pristine (-111) facet of m-HfO<sub>2</sub>, S atom (bonded to H and C, and to Hf of the surface; donating an H bond to O) of intact adsorbed MeSH, coverage 0.76 per nm² by PBEsol ΔSCF on r2SCAN+rVV10 geometries (remark: its lab check passed, but had no case like this; at best metastable, as a reacted form is lower) => S 2p3/2 core-level binding energy (CLBE, from the surface's pre-adsorption vacuum level, aligned to one measured peak) 168.66 eV
(2,4-dimethylpentadienyl)(ethylcyclopentadienyl)ruthenium adsorbed on bare α-MoO3(010), coverage 0.77 per nm², intact by r2SCAN+rVV10 (remark: the gap nearly closes, so it's sensitive to the cell and method) => min. nonbonded d(H···O), H in adsorbate, O in surface 2.44 angstrom, largest Δd(Ru-C) on adsorption 0.075 angstrom, largest change in C–C bond distance upon adsorption -0.013 angstrom
gallium(III) arsenide, defect pair of an oxygen-on-arsenic substitution and hydrogen in an interstitial position, net spin 1 μB at charge +1 and 0 μB at charge 0, in a metastable form at charge 0 by HISS (remark: one charge is never the lowest (negative U); it has rearranged away from the named sites; such values missed their lab check) => structural relaxation energy of the q = 0 state from the atomic positions of the q = +1 state 0.59 eV
4H-silicon carbide (P6<sub>3</sub>mc, #186), vanadium-on-silicon substitution, 4H polytype, charge +1, on the Si site with 4 C at 1.89 to 1.90 Å, atom: Si with 4 C at 1.87 to 1.91 Å, 3.1 Å from the defect by r2SCAN => ground-state Bader charge of Si 2.73 e, shift in the QTAIM atomic charge of Si from its value in the defect-free crystal -0.01 e
(111)-oriented TiN with one NH on every N site of the next growth layer, surface Ti atom (bonded to 3 N, and to 2 F of the adsorbate; 1.0 Å above the adsorbate-free surface's top heavy atom) beside reacted XeF2 (split into Xe (with no bond to the surface) and 2 × F (on Ti)), coverage 1.08 per nm² by r2SCAN+rVV10 (remark: an idealized termination; other products may be lower) => smallest bonded Ti–N distance 1.90 angstrom, largest bonded Ti–N distance 2.07 angstrom, shortest Ti–F bond length to the adsorbate 1.84 angstrom, longest Ti–F bond length to the adsorbate 1.85 angstrom
Sn at the Σ11 (113)[1-10] symmetric tilt grain boundary in bcc Mo, one solute atom per 0.99 nm² by PBEsol (remark: only its sign in r2SCAN was checked against measurements) => change in ideal work of separation per segregant atom, Rice-Wang thermodynamic model, segregant at its most favourable site on either fracture surface (negative if embrittling) -1.49 eV
tetragonal SrTiO3 (I4/mcm), Au on Ti's site, net spin 0 μB at charge -1 and 1 μB at charge -2 by DD-r2SCAN (remark: one charge is never the lowest (negative U); depends on the cell's size; may include a distortion of the host itself) => (-/2-) level relative to the valence band maximum 2.66 eV, (-/2-) level's depth below the conduction band minimum 1.10 eV
a-Ga-Zn-O (cation ratio Ga:Zn = 1:1), O atom (bonded to 2 Ga and 1 Zn; 2.53 Å from the defect) at an O vacancy with one H 2.4 Å away (charge -1; as H on metal; the missing O was bonded to 1 Ga and 2 Zn; the metals nearest to the vacant site are Ga at 1.4 Å, Zn at 1.6 Å, Zn at 1.7 Å, Ga at 3.3 Å and Ga at 3.4 Å) by r2SCAN (remark: not checked against measurements; a learned potential made the glass; metals trap two of the electrons; without the cell's charged background, about 0.2 eV higher per unit of positive charge; with the core hole its sign may differ) => initial-state contribution to the O 1s binding energy shift from the average over O atoms in the defect-free film -0.65 eV, O 1s binding energy shift in the initial-state approximation, relative to the same atom without the defect -0.30 eV
O vacancy close to the Si(001)/Al<sub>2</sub>O<sub>3</sub> interface, 0.5 Å into the amorphous Al2O3 from interface 2, the lower (001) face of Si against Al2O3, at a site bonded to 1 Al + 1 Si by HSE06 (remark: one site in one model) => net spin moment, q = +2 0.00 μB, shortest Si-Al distance across the vacancy in charge state +2 5.03 angstrom
amorphous In-Ga-Zn-O (In:Ga:Zn = 1:3:2), Zn atom (bonded to 4 O at 1.92 to 2.11 Å), defect-free, quenched sample 6 by r2SCAN (remark: such values missed their lab check; a learned potential made the glass) => ⁶⁷Zn quadrupole coupling C_Q (eQV_zz/h) 19.4 MHz, asymmetry parameter η of the electric field gradient tensor 0.47
one Ag adatom on a θ-TaN(0001) slab whose next N layer is wholly NH by transition-state theory on r2SCAN+rVV10 (remark: this method missed its lab check on barriers; the program warned about an electronic state; the slab's magnetism may be an artefact; an idealized termination; the prefactor is assumed, and may be tenfold off; only a scale, as the barrier is under 3 kT) => surface-diffusion hop rate per path, lowest-barrier direction, 100 °C 5.9e+11 s⁻¹, surface-diffusion hop rate per path, lowest-barrier direction, 250 °C 1.7e+12 s⁻¹, surface-diffusion hop rate per path, lowest-barrier direction, 400 °C 3.4e+12 s⁻¹
alpha-quartz SiO2 (P3221), C on Si's site next to a vacancy of O, net spin 1 μB at charge +1 and 0 μB at charge 0, in a metastable form at charge +1 by DD-r2SCAN (remark: one charge is never the lowest (negative U)) => ΔQ (+1/0) 11.65 amu^½ Å, largest single-atom relaxation between charge states +1 and 0 0.98 angstrom
a-In-Zn-O (cation ratio In:Zn = 1:2), O atom (bonded to 4 Zn; 3.44 Å from the defect) at an O vacancy holding one H (charge -1; as H on metal; the missing O was bonded to 3 Zn; nearest metals Zn at 1.7 Å, Zn at 1.7 Å, Zn at 2.8 Å, Zn at 3.1 Å and In at 3.1 Å) by r2SCAN (remark: such values missed their lab check; a learned potential made the glass; it may ionize in a larger cell; metals trap two of the electrons, and in HSE06 such forms are almost never as stable as charge +1; includes a lasting rearrangement of the glass) => ¹⁷O quadrupolar coupling constant C_Q 2.04 MHz, asymmetry parameter η of the electric field gradient tensor 0.84
MoN (Pnma), He migration by the interstitial mechanism, at the highest saddle for diffusion in three dimensions, He next to 2 N and 2 Mo by r2SCAN (remark: rough, from a coarse k-mesh) => defect relaxation volume 8.5 Å3
wurtzite Al0.75Sc0.25N with O on 6.25% of the anion sites and compensating vacancies on 2.08% of the cation sites, (0001) film at -3% biaxial strain, one quasi-random Al35Sc12N45O3 cell, lowest unconstrained path found for polarization reversal in 48 formula units by PBEsol (remark: not checked against measurements) => activation barrier for ferroelectric switching 76.8 meV per formula unit
reaction AlCl3* → AlCl2* + Cl* on Al-terminated γ-TiAl(110) precovered with 4.4 N(CH3)2 per nm², 1.37 nm² cell by harmonic transition-state theory on RPBE//rev-vdW-DF2 (remark: the saddle has no imaginary mode on a rigid slab; the layer rearranges into a higher form than its reference, and a lower one may exist; any barrier to entering the layer is left out; may be too fast, as any rise to the separated fragments isn't counted) => base-10 logarithm of the reaction probability per incident gas molecule at 300 °C, if not blocked by the layer -15.6
bare monoclinic ZrO2(-111), N atom (bonded to 2 C and Si, and to Zr of the surface; one of 2 alike) of intact adsorbed SiH(NMe2)3, coverage 0.75 per nm² by HSE06 ΔSCF on r2SCAN+rVV10 geometries (remark: not checked against measurements) => ΔE<sub>B</sub>(N 1s) relative to gas-phase 3DMAS (N bound to 2 C and Si) -0.80 eV
germanium, substitutional cadmium, at the measured lattice, charge -1, spin 1/2, about Cs symmetry, nucleus: Ge with 4 Ge at 2.44 to 2.45 Å, 3.92 Å from the atom with the most spin by r2SCAN on HSE06 geometries (remark: probably depends on the cell's size; sensitive to the k-mesh; the isotropic part lacks core polarization) => a<sub>iso</sub>(⁷³Ge) -4.28 MHz, uniaxial part (A∥ − A<sub>iso</sub>)/2 of the Ge-73 hyperfine tensor -1.58 MHz
amorphous In-Ga-Zn-O (In:Ga:Zn = 3:1:1), O atom (bonded to 3 In; 3.34 Å from the defect) at an O vacancy holding one H (charge +1; as H on metal; the missing O was bonded to 2 In and 2 Zn; nearest metals Zn at 1.7 Å, Zn at 1.8 Å, In at 2.5 Å, In at 2.7 Å and Zn at 3.6 Å) by r2SCAN (remark: not checked against measurements; a learned potential made the glass; without the cell's charged background, about 0.2 eV higher per unit of positive charge; with the core hole its sign may differ) => initial-state contribution to the O 1s binding energy shift from the average over O atoms in the defect-free film 0.04 eV, O 1s binding energy shift in the initial-state approximation, relative to the same atom without the defect -0.01 eV
Pt (Fm-3m), in tension along [100], other stresses relaxed by r2SCAN (remark: a lower, probably false magnetic state was set aside; past the first instability in r2SCAN) => strain energy at 37.5% tensile strain 650.5 meV/atom, strain energy at 40% tensile strain 707.4 meV/atom
Hf(HF)(NH)F3 adsorbed on Hf/N-terminated HfN(100) by rev-vdW-DF2 (remark: this method missed its lab check) => energy of formation from Hf(s), HF(g), NH<sub>3</sub>(g) and H<sub>2</sub>(g) -9.59 eV
interstitial-type O defect near the boundary of non-crystalline HfO<sub>2</sub> on non-crystalline InGaZn<sub>4</sub>O<sub>7</sub>, 0.5 Å into the amorphous InGaZn4O7 from interface 1, bonded to 2 O at charge +2, bonded to 2 Hf + 1 Zn at charge -2 by r2SCAN (remark: one site in one model; the glass itself may hold the carrier; the defect moves or rebonds away from this site; its depth differs with its charge; the same calculation in HSE06 missed its lab check) => (+2/0) charge transition level above the VBM of amorphous InGaZn<sub>4</sub>O<sub>7</sub> 0.11 eV
N<sub>2</sub> dissociation (N<sub>2</sub>* → 2 N*) on Ru(10-15) with 8.9 preadsorbed NH per nm², 1.35 nm² cell by harmonic transition-state theory on RPBE//rev-vdW-DF2 (remark: the layer rearranges into a higher form than its reference, and a lower one may exist; the barrier may be too high, as the path starts above the reactants' lowest state) => 300 °C reverse rate constant per site at unit coverages, log10(k/s⁻¹) 9.8
a-ZrO<sub>2</sub>/a-SiO<sub>2</sub> stack, Si atom (bonded to 4 O at 1.57 to 1.73 Å; 2.2 Å from the defect's centre; 1.5 Å into the amorphous SiO2 from the interface) at an O vacancy (charge +2; 3.1 Å into the amorphous SiO2 from the interface) in a stack by PBEsol ΔSCF on HSE06 geometries (remark: atoms' shifts narrowly missed their lab check; one small model of the interface; the frozen core made Si's shifts 12% too large in test molecules) => Si 2p chemical shift due to final-state effects, relative to the same atom in the defect-free system -0.02 eV